First-principles data

trigonal Bi$_{3}$Te$_{2}$S (#164), -2.4% (0001) biaxial strain, out-of-plane dimension fixed; PBE+D3(BJ) (remark: without LO-TO splitting); highest-frequency Γ mode without LO–TO splitting 226 1/cm